Calculated properties

1. amorphous In-Ga-Zn-O (In:Ga:Zn = 4:1:1), O atom (bonded to 3 In and 1 Ga at 1.84 to 2.48 Å), undefected host, quenched structure no. 3: r2SCAN with semicore states (remark: such values missed their lab check; a learned potential made the glass; the sign means little, as η is near 1) quadrupole coupling C_Q of ¹⁷O 3.14 MHz
2. H-terminated Si(110) (apart from the reaction site), band of the bend of GeH bonded to Ge and two Si (2 modes per cell) at the reacting site before the step GeH3* → GeH* + H2(g) (at two bonded surface atoms (Ge-GeH3 and Ge-H)), cell area 1.3 nm²: GGA-PBEsol (remark: not checked against measurements) infrared intensity (per cell, field normal to the surface) 1.1 km/mol
3. hafnium zirconate (HfZrO$_{4}$) in Pc, $\mathrm{N_{i}}$, polar orthorhombic phase, Hf and Zr in alternate (001) planes, charge -2, spin 1/2, about C1 symmetry, nucleus: O with 2 Zr at 2.03 to 2.61 Å and 2 Hf at 2.08 to 2.15 Å, 2.55 Å from the atom with the most spin: DD-PBE0 on HSE06 geometries (remark: this charge is never the stable one; the sign means little, as η is near 1) quadrupole coupling eQVzz/h of ¹⁷O 0.48 MHz
4. bare W(110) surface, reaction Ta(NtBu)(NMe2)3 → C10H26N4Ta* + H* (by C-H scission; Ta(NtBu)(NMe2)3 = (tert-butylimido)tris(dimethylamido)tantalum) at a full inhibitor layer of butanethiol (bound by BuSH → C4H9* + S* + ½ H2; 2.7 per nm²), less one molecule per cell,, 1.48 nm² surface unit cell, gas-phase pressure of 10 Pa: transition-state theory on r2SCAN+rVV10 (remark: not checked against measurements; an unconfirmed saddle; the inhibitors move aside, over an unknown barrier; with estimated vibrations) Arrhenius activation energy of the reaction from the adsorbed state (250 °C) 0.68 eV, log10 of the prefactor of the reaction from the adsorbed state in s⁻¹ (250 °C) 13.1, log10 of the rate constant of the reaction from the adsorbed state in s⁻¹ (250 °C) 6.6, log10 of the reverse rate constant in s⁻¹ (250 °C) -1.6, log10 of the reaction probability per collision (250 °C) -6.1
5. a free-standing (101) film of 8 cation layers cut from polar orthorhombic (Pca21) HfO2, polar axis c, bare: r2SCAN on r2SCAN+rVV10 geometries (remark: not checked against measurements; includes the effect of the field from its faces' net charge; it may have no barrier to the lower form; only metastable) excess energy per surface area (mean of both faces, relative to the crystal) 2.098 J/m², energy relative to the bulk monoclinic (P21/c) phase 657.5 meV per cation
6. Sc-doped wurtzite AlN with Sc on 16.7% of cation sites, fully relaxed, single Al$_{40}$Sc$_{8}$N$_{48}$ SQS: r2SCAN+rVV10 (remark: this method missed its lab check) optical permittivity perpendicular to c 4.59, optical permittivity along c 4.81
7. O vacancy in the vicinity of the a-InGaZnO$_{4}$/a-SiO$_{2}$ interface (model no. 2), 1.3 Å into the amorphous InGaZnO4 from interface 2, total charge +1, reaction: H in the O vacancy → the vacancy + H on a nearby anion: HSE (remark: one path at one site in one model; the products have a lower arrangement; not checked against measurements) reverse barrier 0.50 eV, reaction energy (final less initial state) 0.48 eV
8. first reaction intermediate formed when HF breaks the In-As bond of In(OH)$_{2}$(H$_{2}$O)-AsH$_{2}$ (a model cluster for InAs) in water, 3 further explicit waters, etchant at 1 mol/L, a path on which the metal first binds the new group; at this point: with the bond whole and a new group other than water on the metal: B3LYP-D4/C-PCM In-As distance (bond to the leaving group) 2.590 Å, In-F distance (new bond) 2.445 Å, angle between the new bond and the bond to the leaving group 92 degrees
9. non-crystalline InGaZnO$_{4}$, H atom (neighbours Ga at 1.65 Å (which has 3 O), Zn at 1.72 Å (3 O); nearest O at 2.75 and 2.85 Å) at an O vacancy holding one H (charge 0; as H on metal; the missing O was bonded to 1 Ga and 2 Zn; nearest metals Ga at 1.7 Å, Zn at 2.1 Å, In at 2.6 Å, Zn at 3.0 Å and Zn at 3.4 Å): r²SCAN (remark: not checked against measurements; a learned potential made the glass; this form is never the stable one in HSE06) isotropic ¹H hyperfine coupling 32.1 MHz, principal ¹H hyperfine value (smallest in size) 28.6 MHz, principal ¹H hyperfine value (middle in size) 29.4 MHz, principal ¹H hyperfine value (largest in size) 38.3 MHz
10. hexagonal SiC (4H, P6₃mc) with 1.3×10²¹ P atoms/cm³ occupying 2.78% of the Si positions, periodically repeated neutral dopants, k site coordinated by 4 C, r2SCAN lattice constants of the pristine host, site symmetry 3m, no SOC: HSE06 on r2SCAN geometries (remark: this method missed its lab check; another form is close in energy, and other methods may prefer it; the Fermi level is uncertain) Fermi level above the valence band edge 3.458 eV
11. copper (Cu) in Fm-3m, bound vacancy–sulfur pair, S in 12-fold Cu coordination: r²SCAN (remark: rough, from a coarse k-mesh) relaxation volume 4.2 Å³
12. amorphous gallium-zinc oxide (1:1 Ga:Zn), O atom (neighbours Ga at 1.89 Å (which has 5 O), Ga at 1.89 Å (4 O), Ga at 2.00 Å (4 O); 3.71 Å from the defect) at an O vacancy holding two H (charge 0; as two H on metals; the missing O was bonded to 2 Ga and 1 Zn; nearest metals Ga at 1.8 Å, Zn at 1.9 Å, Ga at 2.2 Å, Zn at 3.2 Å and Ga at 3.2 Å): r²SCAN (remark: not checked against measurements; a learned potential made the glass; with the core hole its sign may differ) initial-state O 1s binding-energy shift (relative to its element's mean in the defect-free film) 0.17 eV, initial-state O 1s binding-energy shift (relative to the same atom without the defect) 0.92 eV
13. isolated neutral F–Co diatomic system, lowest electronic state found, relative to the separated-atom limit: scalar-relativistic r2SCAN (remark: not checked against measurements) interaction energy (0.125 Å apart) 11665.5 eV, interaction energy (0.15 Å apart) 8420.0 eV, interaction energy (0.2 Å apart) 4771.8 eV, interaction energy (0.25 Å apart) 2964.8 eV, interaction energy (0.3 Å apart) 1982.5 eV, interaction energy (0.35 Å apart) 1384.2 eV
14. Ru(0001) slab with an ordered (2×2) overlayer of O adatoms in threefold hcp positions (¼ monolayer), S atom (in C6H5S; bonded to C, and to 2 Ru of the surface) of reacted PhSH (split into C6H5S (on O and Ru) and H (on Ru)), adsorbed at an areal density of 0.99/nm²: r2SCAN+rVV10 (remark: other products may be lower) bond length S-C 1.79 Å, shortest bond length S-Ru (to the surface) 2.36 Å, longest bond length S-Ru (to the surface) 2.42 Å, height above the adsorbate-free surface's top heavy atom 0.8 Å
15. Al_In with added H near the a-Al$_{2}$O$_{3}$/a-In$_{3}$GaZn$_{2}$O$_{8}$ interface, distance from interface 1 into the amorphous Al$_{2}$O$_{3}$: 0.1 Å: r²SCAN (remark: one site in one model; includes a wider rearrangement of the stack; not checked against measurements) binding energy (positive if bound) relative to interstitial H 5.3 Å into the amorphous In3GaZn2O8 (Fermi level at the VBM of amorphous In3GaZn2O8) -0.34 eV, binding energy (positive if bound) relative to interstitial H 5.3 Å into the amorphous In3GaZn2O8 (Fermi level at mid-gap of amorphous In3GaZn2O8) -0.25 eV, binding energy (positive if bound) relative to interstitial H 5.3 Å into the amorphous In3GaZn2O8 (Fermi level at the CBM of amorphous In3GaZn2O8) -0.25 eV
16. CH$_{3}$CH$_{2}$CH$_{2}$CH$_{2}$/Al$_{3}$Sc(111) with mixed Al/Sc termination: optB88-vdW//rev-vdW-DF2 (remark: the same calculation in rev-vdW-DF2 missed its lab check) formation energy (against CH4(g) and H2(g)) 2.00 eV
17. nickel disilicide (NiSi$_{2}$) in Fm-3m, freestanding 1.21-nm-diameter nanowire oriented along the [100] direction, modeled as a periodic Ni$_{16}$Si$_{32}$ cell of 48 atoms: PBEsol on rescaled r2SCAN geometries density of states at the Fermi level 0.391 states/(eV atom)
18. molecule of N$_{2}$ occupying an interstice in an amorphous oxide of In and Zn in the atomic ratio 5:1, averaged over sites adjacent to voids, E$_{F}$ at the CBM, relative to N$_{2}$ gas: HISS (remark: a learned potential made the glass; not checked against measurements; without dispersion) formation energy (charge 0) 1.20 eV
19. hydrogen substituted on the oxygen site at the 180° domain wall on (010) in ferroelectric Pca2_1 HfO$_{2}$, wall without tetragonal-mode reversal or polar-layer shift, moving with O kept inside its metal tetrahedron, one q = +1 defect per 53 Å² of wall, located at (0.25, 0.75, 0.25) in the non-polar parent cell, 3-fold O site: r2SCAN on r2SCAN+rVV10 geometries (remark: not checked against measurements; uncorrected for its images' field, which can attract the wall) barrier for the wall to step through the defect (easier direction) 0.145 eV, barrier for the wall to step through the defect (harder direction) 0.145 eV, highest overall climb for the wall to pass the defect (easier direction) 0.327 eV, highest overall climb for the wall to pass the defect (harder direction) 0.333 eV
20. OH-terminated amorphous Al$_{2}$O$_{3}$ (7.2 OH nm⁻²), reaction O-H* + Mo(PhEt)2 → O-Mo(PhEt)(PhEt·H)* (Mo(PhEt)2 = bis(ethylbenzene)molybdenum) at a full inhibitor layer of bis(dimethylamino)dimethylsilane (bound by SiMe2(NMe2)2 + H* → SiC4H12N* + C2H7N; 1.8 per nm²), less one molecule per cell,, 1.11 nm² supercell: optB88-vdW//r2SCAN+rVV10 (remark: not checked against measurements; an unconfirmed saddle; one patch of a glass that a learned potential made; the slab has a lower form) transition-state energy (relative to the separated reactants) 0.01 eV, shift of the transition-state energy by the inhibitor (inhibited less uninhibited surface, each at its best site) -0.02 eV
21. the gas-phase dissociative electron attachment e⁻ + GaMe3(PMe3) → GaMe3⁻ + PMe3: PBE0-D3(BJ)//ωB97X-D3(BJ) (remark: not checked against measurements) thermochemical threshold energy at 0 K 0.95 eV
22. gas-phase dissociative ionization e⁻ + SiH3(NEt2) → SiH3⁺ + NEt2 + 2 e⁻: ωB97M-V//ωB97X-D3(BJ) (remark: not checked against measurements) thermochemical threshold energy at 0 K 11.75 eV
23. the gas-phase reaction MoOBr → MoO + Br: ωB97M-V//PBE0-D3(BJ) (remark: not checked against measurements) reaction enthalpy at 298 K 395.4 kJ/mol
24. amorphous In-Ga-Zn-O (In:Ga:Zn = 2:1:2), O atom (neighbours Zn at 1.92 Å (which has 4 O), Zn at 2.01 Å (5 O), In at 2.06 Å (4 O), Zn at 2.07 Å (5 O)), quenched structure 1, no defects, broadening of 1 eV, energy axis shifted so the ZnO peak matches experiment: r2SCAN with half a core hole (remark: not checked against measurements; a learned potential made the glass) peak cross-section of the O K-edge absorption (1st of 3 peaks) 1.40 Mb, peak cross-section of the O K-edge absorption (2nd of 3 peaks) 0.47 Mb, peak cross-section of the O K-edge absorption (3rd of 3 peaks) 0.46 Mb
25. Nb-Be compound NbBe$_{12}$ in I4/mmm, cell and coordinates from the r²SCAN meta-GGA: r2SCAN + Boltzmann transport with a constant mean free path (remark: not checked against measurements) transverse orbital magnetoresistance Δρ/ρ (averaged over three axes, with field times mean free path at 100 T nm) 2.5 %, transverse orbital magnetoresistance Δρ/ρ (averaged over three axes, with field times mean free path at 1000 T nm) 50 %, longitudinal orbital magnetoresistance Δρ/ρ (averaged over three axes, with field times mean free path at 100 T nm) 1.2 %, longitudinal orbital magnetoresistance Δρ/ρ (averaged over three axes, with field times mean free path at 1000 T nm) 24 %
26. LiPd2Tl in I4/mmm, r2SCAN structure: r2SCAN + spin-orbit coupling product ρλ of resistivity and mean free path (constant mean free path, along a) 17.9 ×10⁻¹⁶ Ω m², product ρλ of resistivity and mean free path (constant mean free path, along c) 7.79 ×10⁻¹⁶ Ω m², product ρλ of resistivity and mean free path (constant mean free path, from the conductivity's mean over directions) 12.5 ×10⁻¹⁶ Ω m²
27. o-phase Hf$_{0.5}$Zr$_{0.5}$O$_{2}$ MIM stack with TiN(111) as both electrodes, Zr atom (bonded to 5 O at 2.03 to 2.39 Å and 1 Ti at 3.63 Å; 2.7 Å into the orthorhombic Hf0.5Zr0.5O2 from the electrode's outer plane that the polarization points towards) in a stack: PBEsol ΔSCF on r2SCAN geometries (remark: atoms' shifts narrowly missed their lab check; one small model of the interface; the stack's own moments are left out; a final state screened by an electron from the metal, up to 1 eV under the poorly screened one; the oxide's binding energies are probably too high) difference of the Zr 3d binding energy from that of gaseous ZrF4 (the solid's counted from the Fermi level, and the gas's from the vacuum level) -10.22 eV
28. O-covered Ge(100) at 6.3 O atoms/nm², starting from the clean p(2×2) buckled-dimer surface, reaction O(g) → O(surface), 1.28 nm² surface cell: r2SCAN+rVV10 (remark: this method missed its lab check on metals; a rebuilt layer, which a real surface needn't reach) mean reaction energy (from zero up to this coverage) -5.60 eV
29. the gas-phase dissociation HfClBr2 → HfClBr + Br: B2GP-PLYP-D3(BJ)//ωB97X-D3(BJ) (remark: not checked against measurements) bond dissociation energy at 0 K 4.56 eV
30. gas-phase reaction Ti(SiMe3)(OMe)3 → Ti(OMe)3 + SiMe3: a collision-limit estimate on PBE0-D3(BJ) (remark: not checked against measurements) log10 of an upper bound on the high-pressure rate constant in s⁻¹ (200 °C) 0.0, log10 of an upper bound on the high-pressure rate constant in s⁻¹ (300 °C) 3.7, log10 of an upper bound on the high-pressure rate constant in s⁻¹ (400 °C) 6.3
31. ZnEt2 adsorbed on Mo(110), with half a layer of O in threefold hollows (2×1), adsorbed as the whole molecule, 0.89 per square nanometre: r2SCAN+rVV10 (remark: at best metastable, as a reacted form is lower in r2SCAN+rVV10) shortest bond from adsorbate Zn to surface Mo 2.71 Å, shortest bond from adsorbate C to surface Mo 2.56 Å, largest change in Zn-C bond length on adsorption 0.127 Å, largest change in C-H bond length on adsorption 0.021 Å, largest change in C-C bond length on adsorption -0.015 Å
32. gaseous Si(SiCl3)Cl, name: chloro(trichlorosilyl)silicon: ωB97X-D3(BJ) Si-Si distance 2.381 Å, Si-Cl distance (center to ligand) 2.068 Å, Cl-Si-Si angle (at the central atom) 93 degrees